r2SCAN gives cubic Ge6Rh7Yb4 in Im-3m, cubic (remark: the magnetic order is undecided) a largest atomic moment of 0.38 μB, a magnetisation of 0.06 T, a size of the spin polarisation at Fermi level of 73 % and a lead of parallel spins over the best other order of 1 meV per magnetic atom.

PBEsol predicts that Tm4Ni2InGe4 in C2/m has an energy to lift an f electron into the empty bands, in the Hubbard-I limit of 4.8 eV.

When AsF6NS2 (phase not stated) is measured, the formation enthalpy is -1413.8 kJ/mol (298 K, fluorine reaction calorimetry). optB86b-vdW gives monoclinic AsF6NS2 in C2/m, monoclinic a formation energy of -1.48 eV per atom.

r²SCAN+rVV10 gives hexagonal Al2As2Ca in P6_3/mmc, hexagonal (temperature: 300, grain: 50) a lattice thermal conductivity in its best direction at 300 K by the Boltzmann equation in r2SCAN of 13.43 W/(m K), a mean lattice thermal conductivity with one isotope of each element at 300 K by the Boltzmann equation in r2SCAN of 12.32 W/(m K), a share of the heat-carrying phonons' scattering that is by four-phonon collisions at 300 K by the Boltzmann equation in r2SCAN of 7 %, a free path beyond which half of the heat is carried at 300 K by the Boltzmann equation in r2SCAN of 55.0 nm and a share of the lattice thermal conductivity in r2SCAN with dispersion forces at 300 K that is left in grains of 50 nm of 49 %.

r²SCAN+rVV10 predicts that monoclinic ordered Hg0.5Zn0.5CrO4 in C2/m, monoclinic has a net magnetic moment of 0.00 μB per atom.

r2SCAN gives Cs2GeBrCl3 in Aem2 a net magnetic moment of 0.00 μB per atom.

r2SCAN gives Au2Be3 in I4/mmm a volume of 12.4 Å³ per atom.

r2SCAN gives trigonal O6Ru2Sr in P-31m, trigonal a net magnetic moment of 0.00 μB per atom.

HSE06 predicts that rhombohedral C2Li3N3O in R3m, rhombohedral has a theoretical band gap of 4.21 eV.

r²SCAN+rVV10 predicts that monoclinic CuLiS3Zr in Cm, monoclinic has a lowest optical vibration at Γ of 69 cm⁻¹, a highest vibration at Γ, with the longitudinal shift of 504 cm⁻¹ and a mean frequency of the polar vibrations of 137 cm⁻¹.

PBEsol predicts that cubic Ga4Re in Im-3m, cubic has a logarithmic mean energy of the phonons that couple of 11.8 meV, a London penetration depth without defects of 64 nm, a coherence length without defects of 130 nm, a spread of the superconducting gap over the Fermi surface of 49 % and a product of λ and the phonons' mean square energy of 140 meV².

a learned potential, on a structure that the potential relaxed and DFT didn't predicts that cubic HOZr in F-43m, cubic has a volume by a learned potential, on a structure that it relaxed and DFT didn't of 10.32 Å³ per atom, a formation energy by a learned potential, on a structure that it relaxed and DFT didn't of -1.899 eV per atom and an energy above rivals by a learned potential, on a structure that it relaxed and DFT didn't of 305 meV per atom.